Calculated properties

[DFT-LDA] Tl2SBr6 (Fm-3m): Poisson's ratio (Hill average) = 0.315, longitudinal speed of sound in a polycrystal = 2.681 km/s, transverse speed of sound in a polycrystal = 1.394 km/s, elastic Debye temperature = 155.5 K
[GGA-PBEsol] F6RbTc (No. 225): Poisson's ratio (Hill average) = 0.348
[GGA-PBEsol] AlIrNb6 (No. 200): Poisson's ratio (Hill average) = 0.299, longitudinal speed of sound in a polycrystal = 5.873 km/s, transverse speed of sound in a polycrystal = 3.144 km/s, elastic Debye temperature = 408.2 K
[GGA-PBEsol] Hf3O8Sn (No. 215): Poisson's ratio (Hill average) = 0.387, longitudinal speed of sound in a polycrystal = 5.637 km/s, transverse speed of sound in a polycrystal = 2.418 km/s, elastic Debye temperature = 367.2 K
[PET-OMAD-S (machine-learned potential)] PtSi2 (Fm-3m): Poisson's ratio (Hill average) = 0.425, longitudinal speed of sound in a polycrystal = 4.550 km/s, transverse speed of sound in a polycrystal = 1.641 km/s, elastic Debye temperature = 220.8 K
[GGA-PBEsol] AuZnZr2 (No. 25): Poisson's ratio (Hill average) = 0.392, longitudinal speed of sound in a polycrystal = 4.014 km/s, transverse speed of sound in a polycrystal = 1.692 km/s, elastic Debye temperature = 215.6 K
[GGA-PBEsol] Ir2RhZn (Pmm2): Poisson's ratio (Hill average) = 0.313, longitudinal speed of sound in a polycrystal = 5.113 km/s, transverse speed of sound in a polycrystal = 2.670 km/s, elastic Debye temperature = 371.4 K
[GGA-PBEsol] Hf2PdPt (No. 38): Poisson's ratio (Hill average) = 0.373, longitudinal speed of sound in a polycrystal = 4.028 km/s, transverse speed of sound in a polycrystal = 1.812 km/s, elastic Debye temperature = 231.2 K
[GGA-PBEsol] zinc-blende GaSb (F-43m), at 1 GPa: Poisson's ratio (Hill average) = 0.262, longitudinal speed of sound in a polycrystal = 4.203 km/s, transverse speed of sound in a polycrystal = 2.388 km/s, elastic Debye temperature = 260.3 K; vs experiment: GaSb (F-43m) at ambient pressure: longitudinal speed of sound 4.26 km/s (298 K), transverse speed of sound 2.52 km/s; GaSb (ZnS type, F-43m) at ambient pressure: Debye temperature 270 K; GaSb (zincblende, F-43m) at ambient pressure: Poisson's ratio 0.31
[HSE] GaIrV6 (No. 200): Poisson's ratio (Hill average) = 0.319, longitudinal speed of sound in a polycrystal = 6.349 km/s, transverse speed of sound in a polycrystal = 3.277 km/s, elastic Debye temperature = 461.9 K
[GGA-PBEsol] BaSiF6 (Fm-3m): Poisson's ratio (Hill average) = 0.344
[GGA-PBEsol] ScZrW4 (F-43m): Poisson's ratio (Hill average) = 0.327, longitudinal speed of sound in a polycrystal = 4.911 km/s, transverse speed of sound in a polycrystal = 2.490 km/s, elastic Debye temperature = 316.8 K